Simulation summary

At the optB86b-vdW level, Sc₂Se₂Te (#166) (remark: doubtful: it includes the strain energy of another functional's geometry) shows a heat of formation of -1.51 eV atom⁻¹.

According to GGA-PBE, neutral tellurium on the cadmium site (Te_{Cd}) in a sheet of CdPbTe₂ (36 atoms per supercell) (remark: doubtful: the moment doesn't fit the electron count, so bands are partly filled on this k-mesh) has a total magnetic moment per cell of 0.993 μ_B and a maximum atom-resolved spin moment of 0.107 μ_B.

At the PBE+D3(BJ) level, a 2D slab of 2H-lead diiodide (#164) (3-layer slab) shows a calculated bandgap energy of 2.32 eV. As measured, bulk PbI2 (P-3m1) has a band gap of 2.4 eV (approximate).

At the GGA-PBEsol level, the cubic aluminium phosphide (110) surface (11.6 Å thick layer) shows a VBM depth below vacuum of 5.73 eV.

At the PBE0@PBE level, ordered Hf₀.₅Zr₀.₅O₂ (#11) shows a calculated Eg^dir of 7.092 eV.

At the PET-OMat-S (machine-learned potential) level, InW3 (Fm-3m) shows a B0 of 224 GPa.

At the GGA-PBEsol level, IrPt₃Si₄ (#8) shows a heat of formation of -0.77 eV atom⁻¹.

According to revPBE, ZnSrBaTeO₆ (#216) has a conduction-band effective mass of 0.23 m0.